Calculated properties

LAK on r²SCAN geometries run on SiGe:Al (F-43m, N_Al = 7.3×10²⁰ cm⁻³, 3.12% of Si sites), ordered alloy, periodic array of neutral dopants, at the undoped r2SCAN lattice, no spin-orbit coupling (remark: the same calculation in HSE06 missed its lab check) finished: rigid-band m*_opt of the dopant-free host at matched hole concentration = 0.334 mₑ, unscreened plasma energy E_p for an equal density of holes in the frozen band structure of the undoped crystal = 1.74 eV
rev-vdW-DF2//r²SCAN+rVV10 run on bare IrO2(110), etch step NF3(g) → F (on 1 Ir) + NF2 (on 1 Ir) (NF3 breaking its N-F bond), 1.20 nm² cell (remark: not checked against measurements; a structure isn't fully relaxed; its electronic state is in doubt) finished: ΔE_rxn (separated reactants → product) = -3.24 eV
DFT-r2SCAN run on chlorine substituting for oxygen in amorphous InGaZnO4, at an O site originally bonded to Ga at 1.89 Å, Ga at 1.89 Å, In at 2.20 Å (remark: a learned potential made the glass; not checked against measurements; one site in one model) finished: (+/-) CTL below the CBM = -0.92 eV
DFT-HSE06 run on zincblende CdS, Al_{Cd} defect (remark: a further charge may be stable; this method missed its lab check) finished: most positive thermodynamically stable charge state = 1 e, lowest thermodynamically stable charge state = 0.00 e